DFT results

Li4SeO5 in C2/c, Cl at the O position, site 8f at 0.18 0.33 0.66 / r2SCAN with HSE06 band edges / emission width at 300 K (hole capture at charge 0): 0.83 eV
LiSiB6(010) slab in Cmce, outermost layer Li, subsurface Si, from the bulk band edges / HSE / ionization potential: 6.3 eV
hexagonal WSi2, As at the Si position, in the growth that favours it most / r2SCAN with HSE06 band edges / formation energy with Fermi level in mid gap: 1.97 eV
Na2PdO2 in Immm, interstitial Na, in the growth that favours it most / r2SCAN with HSE06 band edges (remark: further charges may be stable) / formation energy with Fermi level in mid gap: 2.21 eV
ZnO, interstitial Na, in the growth that favours it most / r2SCAN with HSE06 band edges / formation energy with Fermi level in mid gap: 0.51 eV
YZnPO in R-3m, vacant Zn site, in the growth that favours it most / r2SCAN with HSE06 band edges / formation energy with Fermi level in mid gap: 0.21 eV
Rb2SeI2Cl4 in I4/m, interstitial H, in the growth that favours it most / r2SCAN+rVV10 with HSE06 band edges / formation energy with Fermi level at valence band top (charge +1): 0.07 eV / formation energy with Fermi level at valence band top (charge 0): 1.01 eV / formation energy with Fermi level at valence band top (charge -1): 2.62 eV
Y3Ti4O12(100) slab in Pnma, outermost layer 2 O, subsurface Y and O / r2SCAN+U / surface energy: 1.2 J/m2
Gd0.75Ho0.25TaO4 in P2/c, random alloy / r²SCAN / mean nearest neighbour distances (Gd–O): 2.40 Å / mean nearest neighbour distances (Ho–O): 2.37 Å
InGaZnO4 in P2/m, Hf on In's site next to a vacancy of In, an ordered alloy / r²SCAN (remark: the host may rearrange around Hf_In–v_In(+1); Hf_In–v_In can rearrange into a lower defect) / metastable transition level above valence band (+1/0): -0.03 eV
rutile TiO2, interstitial H complexed with a vacant Ti site / r²SCAN (remark: sensitive to the host's soft mode; the host may rearrange around v_Ti–H_i(+1); the host may rearrange around v_Ti(0)) / binding energy (positive if they attract) (v_Ti(0) + H_i(+1) → v_Ti–H_i(+1)): 0.45 eV
Pt3Ga(110) slab in I4/mcm, outermost layer half a plane of Pt, subsurface Pt / r²SCAN / surface energy: 2.1 J/m2
kesterite Cu2ZnGeS4 in I-4, Sb at the Ge position, in the growth that favours it most / r2SCAN with HSE06 band edges / formation energy with Fermi level in mid gap: 1.28 eV
Ba5Bi3O(101) slab in I4/mcm, outermost layer half a plane of Ba, subsurface Bi, pattern: 1 of 2 that end so, from the bulk band edges / r2SCAN+rVV10 / ionization potential: 2.4 eV
SnVO4 in Cmmm, (100) surface, ending in O over SnVO2 / r2SCAN+U / outer atoms move out from slab middle (O): 0.07 Å
Sc3IrGa5 in P-62m, (10-11) surface, ending in half a plane of Ga over Sc / r²SCAN / work function: 3.6 eV
Co2Al5 in P63/mmc, tungsten dissolved at low concentration / r²SCAN (remark: it replaces Co; with a chemical potential of -1.24 eV for the replaced atom) / heat of solution from its element: 0.94 eV
SrAl2S4(011) slab in Fddd, outermost layer S, subsurface 2 S and S, from the bulk band edges / r²SCAN / electron affinity: 2.9 eV
cation-ordered rock-salt Li3NbO4, native Nb interstitial / HSE / emission width at 300 K (hole capture at charge +4): 0.77 eV
La2MgZnSe5(010) slab in Cmc21, outermost layer Se, subsurface Mg / r²SCAN / outer atoms move out from slab middle (Se): 0.12 Å
RbCrO3Cl(100) slab in P21/c, outermost layer Cl, subsurface CrO / r²SCAN / surface energy: 0.1 J/m2
AgZnGaTe3 in Cm, Li at the Zn position, in the growth that favours it most / r2SCAN+rVV10 with HSE06 band edges / formation energy with Fermi level in mid gap: -0.08 eV
Ag2BeGeS4 in I-4, Ge on the S site / r2SCAN with HSE06 band edges / zero phonon line (hole capture at charge -1): 1.68 eV / relaxation energy (hole capture at charge -1): 0.19 eV / mean phonon energy (hole capture at charge -1): 36 meV / lower bound on the Huang Rhys factor (hole capture at charge -1): 5.3 / classical barrier to nonradiative capture (hole capture at charge -1): 2.92 eV / emission peak if radiative (hole capture at charge -1): 1.49 eV
NiAs-type TiSe(10-11) slab, outermost layer half a plane of Ti, subsurface Se / r²SCAN / surface energy: 0.9 J/m2
AlTiN2 in P4/mmm, calcium dissolved at low concentration / r²SCAN (remark: it replaces Al; with a chemical potential of -2.23 eV for the replaced atom) / heat of solution from its element: -2.93 eV
Cu2HgGe0.133Sn0.867S4 in I-42m, configurationally random alloy / r²SCAN / formation energy: -0.4 eV/atom
GeSi2O6 in C2/c, Sb on Ge's site / r2SCAN with HSE06 band edges / unpaired electrons (charge +1): 0.00 / unpaired electrons (charge 0): 1 / unpaired electrons (charge -1): 0.00
Al2SbAs in P-4m2, Al migration by the interstitial mechanism, charge: 3, path: the easiest that leads in all three directions / r2SCAN+rVV10 on a learned potential's paths / migration barrier in all three directions: 1.13 eV
AlSb, Be at the Al position, in the growth that favours it most / r2SCAN+rVV10 with HSE06 band edges / formation energy with Fermi level at valence band top (charge 0): 0.80 eV / formation energy with Fermi level at valence band top (charge -1): 0.86 eV
Zn2SnSiP4(101) slab in I-4, outermost layer P, subsurface Zn, from the bulk band edges / r²SCAN / electron affinity: 4.0 eV
RbCdCl3 in Pnma, self-trapped electron / r2SCAN+rVV10 / trapping energy: 0.42 eV / level below conduction band: 1.85 eV / distortion energy: 1.43 eV / hopping barrier: 0.42 eV
MoNiP2(0001) slab in P63/mmc, outermost layer half a plane of Ni, subsurface P / r²SCAN / work function: 4.6 eV